Simulation summary

According to r²SCAN+rVV10, the reaction H2S(g) → SH* + H* (dissociative adsorption) at the two atoms of one dimer (bare Si and bare Si) on otherwise Cl-terminated Si(001)-(2×1) (A = 2.36 nm² per surface cell) has a formed S-Si bond length in the final state (FS) of 2.14 angstrom and a formed H-Si bond length in the final state (FS) of 1.49 angstrom.